gas-phase dissociative ionization e⁻ + InMe(SiMe3) → InMe⁺ + SiMe3 + 2 e⁻ by B2GP-PLYP-D3(BJ)//ωB97X-D3(BJ) (remark: not checked against measurements) => thermochemical reaction threshold ΔE(0 K) 8.40 eV
gas-phase ion-pair formation e⁻ + MgCl(NMe2) → MgCl⁺ + NMe2⁻ + e⁻ by B2GP-PLYP-D3(BJ)//ωB97X-D3(BJ) (remark: not checked against measurements) => thermochemical reaction threshold ΔE(0 K) 10.12 eV
dissociative electron capture by gaseous SiHBrI₂ to give SiHBrI + I⁻ by B2GP-PLYP-D3(BJ)//ωB97X-D3(BJ) (remark: not checked against measurements) => thermochemical reaction threshold ΔE(0 K) 0.08 eV
dissociative attachment process e + MoF₄Cl₂ → Cl + MoF₄Cl⁻ in the gas phase by r2SCAN-D4//ωB97X-D3(BJ) (remark: not checked against measurements) => thermochemical reaction threshold ΔE(0 K) -0.94 eV
the gas-phase ion-pair formation e⁻ + SiH2F(NsBu2) → SiH2(NsBu2)⁺ + F⁻ + e⁻ by ωB97M-V//ωB97X-D3(BJ) (remark: not checked against measurements) => thermochemical reaction threshold ΔE(0 K) 9.22 eV
gas-phase dissociative electron attachment e⁻ + tBuNH2 → tBu + NH2⁻, parent molecule: tert-butylamine by B2GP-PLYP-D3(BJ)//ωB97X-D3(BJ) (remark: not checked against measurements) => thermochemical reaction threshold ΔE(0 K) 2.85 eV
gas-phase dissociative electron attachment e⁻ + Hacnac → CH3NHC(CH)CH3⁻ + CH3CO, parent molecule: 4-methylamino-3-penten-2-one by PBE0-D3(BJ)//ωB97X-D3(BJ) (remark: not checked against measurements) => thermochemical reaction threshold ΔE(0 K) 4.02 eV
gas-phase ion-pair formation e⁻ + SiCl(NMe2) → SiCl⁺ + NMe2⁻ + e⁻ by r2SCAN-D4//ωB97X-D3(BJ) (remark: not checked against measurements) => thermochemical reaction threshold ΔE(0 K) 10.89 eV
gas-phase dissociative electron attachment e⁻ + BEt2Cl → BEt2 + Cl⁻ by PBE0-D3(BJ)//ωB97X-D3(BJ) (remark: not checked against measurements) => thermochemical reaction threshold ΔE(0 K) 1.77 eV
gas-phase dissociative electron attachment e⁻ + Mo(OMe) → Mo⁻ + OCH3 by B2GP-PLYP-D3(BJ)//ωB97X-D3(BJ) (remark: not checked against measurements) => thermochemical reaction threshold ΔE(0 K) 2.57 eV
gas-phase dissociative electron attachment e⁻ + SnCl2(OMe) → SnCl2⁻ + OCH3 by B2GP-PLYP-D3(BJ)//ωB97X-D3(BJ) (remark: not checked against measurements) => thermochemical reaction threshold ΔE(0 K) -0.28 eV
PHF + F⁺ + 2e⁻ channel in the electron ionization of gas-phase PHF₂ by B2GP-PLYP-D3(BJ)//ωB97X-D3(BJ) (remark: not checked against measurements) => thermochemical reaction threshold ΔE(0 K) 22.48 eV
gas-phase dissociative ionization e⁻ + GeF4(OMe2) → GeF4 + Me2O⁺ + 2 e⁻ by r2SCAN-D4//ωB97X-D3(BJ) (remark: not checked against measurements) => thermochemical reaction threshold ΔE(0 K) 9.97 eV
the gas-phase ion-pair formation e⁻ + Hdmamp → dmamp⁺ (rearranged) + H⁻ + e⁻, parent molecule: 1-dimethylamino-2-methyl-2-propanol, dmamp: 1-dimethylamino-2-methyl-2-propoxyl radical by PBE0-D3(BJ)//ωB97X-D3(BJ) (remark: not checked against measurements) => thermochemical reaction threshold ΔE(0 K) 8.48 eV
gas-phase ion-pair formation e⁻ + TiMeF2 → TiF2⁺ + CH3⁻ + e⁻ by B2GP-PLYP-D3(BJ)//ωB97X-D3(BJ) (remark: not checked against measurements) => thermochemical reaction threshold ΔE(0 K) 10.65 eV
the gas-phase ion-pair formation e⁻ + Mo(acac) → Mo⁺ + acac⁻ + e⁻, acac: acetylacetonato by r2SCAN-D4//ωB97X-D3(BJ) (remark: not checked against measurements; a ground state's spin is unsure) => thermochemical reaction threshold ΔE(0 K) 7.83 eV
gas-phase dissociative electron attachment e⁻ + SiMeI2 → SiMeI + I⁻ by PBE0-D3(BJ)//ωB97X-D3(BJ) (remark: not checked against measurements) => thermochemical reaction threshold ΔE(0 K) -0.80 eV
gas-phase dissociative ionization e⁻ + GeH3(OtBu) → GeH2(OtBu)⁺ + H + 2 e⁻ by ωB97M-V//ωB97X-D3(BJ) (remark: not checked against measurements) => thermochemical reaction threshold ΔE(0 K) 10.40 eV
the gas-phase dissociative ionization e⁻ + Fe(C6H6) → Fe + C6H6⁺ + 2 e⁻ by CCSD(T)//ωB97X-D3(BJ) (remark: not checked against measurements; some of this molecule's thresholds have a large triples correction) => thermochemical reaction threshold ΔE(0 K) 10.05 eV
dissociative electron capture by gaseous SbF₂Cl to give SbFCl + F⁻ by CCSD(T)//ωB97X-D3(BJ) (remark: not checked against measurements) => thermochemical reaction threshold ΔE(0 K) 1.53 eV
the gas-phase dissociative electron attachment e⁻ + TaCl5(PH3) → TaCl5⁻ + PH3 by ωB97M-V//ωB97X-D3(BJ) (remark: not checked against measurements; far from the other functionals) => thermochemical reaction threshold ΔE(0 K) -2.13 eV
reaction ZrCl₂(NH₂)(g) + e⁻ → ZrCl₂(g) + NH₂⁺(g) + 2e⁻ by ωB97M-V//ωB97X-D3(BJ) (remark: not checked against measurements) => thermochemical reaction threshold ΔE(0 K) 15.67 eV
the gas-phase ion-pair formation e⁻ + Si(NMe2)(OMe)3 → Si(NMe2)(OMe)2⁺ + OCH3⁻ + e⁻ by PBE0-D3(BJ)//ωB97X-D3(BJ) (remark: not checked against measurements) => thermochemical reaction threshold ΔE(0 K) 9.28 eV
gas-phase dissociative ionization e⁻ + WF5(NEtMe) → WF5⁺ + NEtMe + 2 e⁻ by ωB97M-V//ωB97X-D3(BJ) (remark: not checked against measurements) => thermochemical reaction threshold ΔE(0 K) 12.13 eV